Computed values

At the HSE06 on r2SCAN geometries level, an O atom (bonded to 1 In, 2 Ga and 1 Zn; 3.73 Å from the defect) at interstitial H (charge -1; as a hydroxyl; nearest metals Zn at 2.4 Å, Zn at 2.5 Å, Zn at 2.6 Å, In at 3.3 Å and Ga at 3.4 Å) in a-InGaZnO$_{4}$ at a low density of 5.53 g/cm³ (remark: such values missed their lab check; a learned potential made the glass; it may ionize in a larger cell; metals trap two of the electrons, and in HSE06 such forms are almost never as stable as charge +1; includes a lasting rearrangement of the glass) shows a ¹⁷O QCC (C_Q) of 2.80 MHz.